{"compound": "bare W(110)", "system": "reaction AlCl3 → AlCl2* + Cl* at a full inhibitor layer of (dimethylamino)trimethylsilane (bound by SiMe3(NMe2) → SiC5H14N* + ½ H2; 2.0 per nm²), 1.48 nm² cell, gas at 10 Pa", "method": "transition-state theory on rev-vdW-DF2//r2SCAN+rVV10", "remark": "not checked against measurements; from a constrained structure, not a true saddle; other bonds change too; the inhibitors move aside, over an unknown barrier; the top may be a constrained point on the way into the layer; with estimated vibrations", "decadic logarithm of the reverse reaction rate constant, k in s⁻¹, at 250 °C": -1.9}
{"compound": "amorphous Si3N4 with surface densities of 4.3 NH2 and 4.3 NH per nm²", "system": "reaction N-H* + MoCl5 → N-MoCl4* + HCl at a full inhibitor layer of acetic acid (bound by AcOH + NH2* → C2H3O2* + NH3; 4.3 per nm²), less one molecule per cell,, in-plane cell area 1.16 nm², pressure of the gas 10 Pa", "method": "transition-state theory on rev-vdW-DF2//r2SCAN+rVV10", "remark": "not checked against measurements; a higher saddle may lie on the way; from a constrained structure, not a true saddle; its edge-sharing tetrahedra may be unusually reactive; one patch of a glass that a learned potential made; the by-product is still bonded; the slab has a lower form; with estimated vibrations", "decadic logarithm of the reverse reaction rate constant, k in s⁻¹, at 400 °C": 9.4}
{"compound": "TiN(111), with a full layer of O in the places of the next N, and H on one O in three", "system": "reaction O-H* + Hf(NO3)4 → O-Hf(NO3)3* + HNO3, 0.93 nm² cell, gas at 10 Pa", "method": "transition-state theory on rev-vdW-DF2//r2SCAN+rVV10", "remark": "this method missed its lab check on sticking probabilities; a lower path may exist", "decadic logarithm of the reverse reaction rate constant, k in s⁻¹, at 250 °C": 11.2, "log10 of the fraction of impinging molecules that react at 250 °C": -4.4}
{"compound": "pristine Ru(0001)", "system": "reaction RuO4 → RuO3* + O* at a full inhibitor layer of 1,3-dimethylimidazol-2-ylidene (bound by IMe → C5H7N2* + ½ H2; 3.8 per nm²), in-plane cell area 1.57 nm², pressure of the gas 10 Pa", "method": "transition-state theory on rev-vdW-DF2//r2SCAN+rVV10", "remark": "not checked against measurements; from a constrained structure, not a true saddle; its electronic state is in doubt; the inhibitors move aside, over an unknown barrier; the top may be a constrained point on the way into the layer; with estimated vibrations", "decadic logarithm of the reverse reaction rate constant, k in s⁻¹, at 250 °C": 8.0, "log10 of the fraction of impinging molecules that react at 250 °C": 0.0}
{"compound": "a-HfO2 with an OH site density of 6.7 sites/nm²", "system": "reaction O-H* + Hf(MeCp)2Me2 → O-Hf(MeCp)2Me* + CH4 (Hf(MeCp)2Me2 = dimethylbis(methylcyclopentadienyl)hafnium) at a full inhibitor layer of (dimethylamino)trimethylsilane (bound by SiMe3(NMe2) + H* → SiC3H9* + C2H7N; 2.5 per nm²), less one molecule per cell,, in-plane cell area 1.19 nm², pressure of the gas 10 Pa", "method": "transition-state theory on rev-vdW-DF2//r2SCAN+rVV10", "remark": "not checked against measurements; one patch of a glass that a learned potential made; other bonds change too; with estimated vibrations", "decadic logarithm of the reverse reaction rate constant, k in s⁻¹, at 250 °C": -16.5, "Arrhenius activation energy for desorption of the gaseous product at 250 °C [eV]": 0.04, "log10 of the first-order rate constant for desorption of the gaseous product in s⁻¹ at 250 °C": 12.5}
{"compound": "OH-terminated amorphous Al2O3 (7.2 groups/nm²) with Mo(C6H6)* from Mo(C6H6)2 adsorption (C6H6 given off as the byproduct)", "system": "reaction Mo(C6H6)* + H2 → Mo(H2)* + C6H6 (with the co-reactant's H-H bond parted), in-plane cell area 1.11 nm², pressure of the gas 10 Pa", "method": "transition-state theory on HSE06-D3(BJ)//r2SCAN+rVV10", "remark": "not checked against measurements; a higher saddle may lie on the way; a lower path may exist; a spin crossing wasn't calculated; an upper limit; its electronic state is in doubt; one patch of a glass that a learned potential made; the adsorbed product is no minimum; the precursor's own reaction is doubtful; the products lie above the transition state; the slab has a lower form", "decadic logarithm of the reverse reaction rate constant, k in s⁻¹, at 250 °C": 8.2}
{"compound": "pristine Mo(110)", "system": "reaction MoCl5 → MoCl4* + Cl* at a full inhibitor layer of isopropanol (bound by iPrOH → C3H7O* + ½ H2; 3.9 per nm²), in-plane cell area 1.54 nm², pressure of the gas 10 Pa", "method": "transition-state theory on rev-vdW-DF2//r2SCAN+rVV10", "remark": "not checked against measurements; other bonds change too; the inhibitors move aside, over an unknown barrier; with estimated vibrations", "decadic logarithm of the reverse reaction rate constant, k in s⁻¹, at 400 °C": 11.7, "base-10 logarithm of the per-site forward rate in s⁻¹ at 400 °C, assuming no reverse reaction": 4.1}
{"compound": "a-SiO2 with an OH site density of 4.1 sites/nm²", "system": "reaction O-H* + HfCp(NMe2)3 → O-Hf(C5H5)(NMe2)2* + HNMe2 (HfCp(NMe2)3 = (cyclopentadienyl)tris(dimethylamido)hafnium) at a full inhibitor layer of (dimethylamino)trimethylsilane (bound by SiMe3(NMe2) + H* → SiC3H9* + C2H7N; 2.8 per nm²), in-plane cell area 1.45 nm², pressure of the gas 10 Pa", "method": "transition-state theory on r2SCAN+rVV10", "remark": "not checked against measurements; a spectator ligand has slipped on or left its metal; from a constrained structure, not a true saddle; one patch of a glass that a learned potential made; the slab has a lower form; with estimated vibrations", "decadic logarithm of the reverse reaction rate constant, k in s⁻¹, at 250 °C": 9.1}
{"compound": "pristine Cu(111)", "system": "reaction Hf(NMe2)4 → C8H23HfN4* + H* (by C-H scission; Hf(NMe2)4 = tetrakis(dimethylamido)hafnium) at a full inhibitor layer of methanethiol (bound by MeSH → CH3S* + ½ H2; 6.1 per nm²), in-plane cell area 1.48 nm², pressure of the gas 10 Pa", "method": "transition-state theory on optB88-vdW//r2SCAN+rVV10", "remark": "not checked against measurements; an unconfirmed saddle; other bonds change too; the inhibitors move aside, over an unknown barrier; with estimated vibrations", "decadic logarithm of the reverse reaction rate constant, k in s⁻¹, at 250 °C": 3.8}